First-principles data

MACE-MPA-0+D3(BJ) (machine-learned potential) run on Ga₅NPAs₃ (space group Imm2) finished: K0 = 81 GPa
r2SCAN run on LiLuSTe(112̄0) slab (space group P3m1), 12.2 Å film finished: VBM depth below vacuum = 5.3 eV
EAM (force field) run on intermetallic Ti₂Mo₅ (space group R3̄m) (remark: without LO-TO splitting) finished: highest Γ-point phonon frequency = 294 cm^-1
PBEsol run on Ta5Se4 (space group I4/m) finished: E_f = -0.6 eV per atom